Simulation summary

Within r²SCAN+rVV10, perovskite-type CaTiO3 with 2 La and 1 vacancy, both on the Ca sublattice, per 8 formula units (stress-free Pmm2 phase, lowest-energy configuration sampled) (remark: not checked against measurements) is found to have a mean bond length of La of 2.589 Å, a shortest bond of La of 2.503 Å, an effective coordination number of La of 10.1, a largest displacement of La from its ideal site of 0.22 Å, a mean bond length of Ca of 2.462 Å and a shortest bond of Ca of 2.309 Å. Within PBE0-D3(BJ)//ωB97X-D3(BJ), the electron-impact fragmentation of Hf(O)H2 gas into the cation HfH2⁺ and the atomic anion O⁻ (remark: not checked against measurements) is found to have a thermochemical threshold energy at 0 K of 13.43 eV. Within PBEsol on HSE06 geometries, the model's 3 O atoms bonded to three Hf and one Zr in the amorphous Hf0.5Zr0.5O2 in a stack of bilayer of a-Hf0.5Zr0.5O2 on top of a-SiO2 (remark: atoms' shifts narrowly missed their lab check; one small model of the interface) is found to have a mean initial-state O 1s binding-energy shift (relative to the mean line inside the amorphous Hf0.5Zr0.5O2) of 0.20 eV, a lowest initial-state O 1s binding-energy shift (relative to the mean line inside the amorphous Hf0.5Zr0.5O2) of 0.00 eV and a highest initial-state O 1s binding-energy shift (relative to the mean line inside the amorphous Hf0.5Zr0.5O2) of 0.37 eV. Within r²SCAN on HSE06 geometries, Al on Si's site next to interstitial Cu in α-quartz SiO2 (space group P3221) (charge +1, spin 1/2, about C1 symmetry, nucleus: Al with 4 O at 1.67 to 1.81 Å, part of the defect, 2.73 Å from the atom with the most spin) is found to have a net spin on the atom (in its Voronoi cell) of -0.002 electrons.